Ga2Te5 in #36 by r2SCAN+rVV10 => average on-site harmonic force constant for gallium 121 N/m, average on-site harmonic force constant for tellurium 90 N/m
TlNdMo2O8 in #126 by r²SCAN => average on-site harmonic force constant for thallium 21 N/m, average on-site harmonic force constant for neodymium 190 N/m, average on-site harmonic force constant for molybdenum 941 N/m, average on-site harmonic force constant for oxygen 245 N/m